(1 1 0) FeVTi<sub>2</sub> surface [P4/mmm], 6.2 Å thin film by DFT (PBEsol) (remark: doubtful) => work function 4.36 eV
PbCdSn2Te3Se [Pmmm] by PET-OMat-S (machine-learned potential) => energy of formation -0.35 eV per atom
Cd<sub>3</sub>Mg<sub>3</sub>S<sub>4</sub>Te<sub>2</sub> [P3m1], Te-site I (next to 1 Cd and 3 Mg), substitution level 1/8 by AK13 (remark: doubtful: the moment doesn't fit the electron count, so bands are partly filled on this k-mesh) => net spin moment of the cell 0.575 μB, largest spin moment on one atom 0.048 μB
Zn<sub>4</sub>PdPt [C2/m] by r2SCAN+SOC (remark: doubtful: it includes the strain energy of another functional's geometry) => energy of formation -0.43 eV per atom
Zr<sub>5</sub>Ge<sub>3</sub> [P6<sub>3</sub>/mcm] by rev-vdW-DF2 => density of states within about 0.4 eV of the Fermi level 0.543 states/eV per atom
(1 0 0) TiRb<sub>2</sub>Cl<sub>4</sub>Br<sub>2</sub> surface [I4/mmm], 10.7 Å thin film by r2SCAN+D3(BJ) => calculated smallest direct gap 2.093 eV
NiCu<sub>3</sub>Zn<sub>2</sub>Se<sub>8</sub> [Imm2] by PET-OMat-S (machine-learned potential) => shear modulus (Hill average) 20.12 GPa, Young's modulus (Hill average) 55.43 GPa, highest zone-centre vibration of the computed cell 239.6 cm⁻¹, energy of mixing from Zn5NiSe8 and Cu5NiSe8 in the F-43m structure 8.485 meV/atom, Poisson's ratio (Hill average) 0.378, longitudinal speed of sound in a polycrystal 4.122 km/s
Ge8 S1 Se1 Sn4 Te10 [No. 8] by DFT-LDA (remark: doubtful: it includes the strain energy of another functional's geometry) => energy of mixing from Ge4Sn2SeTe5 and Ge4Sn2STe5 in the P3m1 structure 0.531 meV/atom
Ga<sub>5</sub>InS<sub>8</sub> [P2/m] by rev-vdW-DF2 => density of states within about 0.4 eV of the Fermi level 0.195 states/eV per atom, energy of mixing from In3S4 and Ga3S4 in the R-3m structure 11.92 meV/atom
Sc4N2Se3 [C2/m], neutral Sc vacancy (3-fold site), 27-atom cell by hybrid DFT (HSE06) (remark: doubtful) => calculated widest gap near the Fermi level 0.550 eV
Ga<sub>2</sub>Ir<sub>2</sub>Ta<sub>2</sub>Zr [R-3m] by DFT (PBEsol) => lowest optical phonon at the zone centre (negative if imaginary) 86.52 cm⁻¹
AmOCl [P4/nmm], neutral Li interstitial, 24-atom cell by DFT (r2SCAN) => net spin moment of the cell 49 μB, largest spin moment on one atom 6.131 μB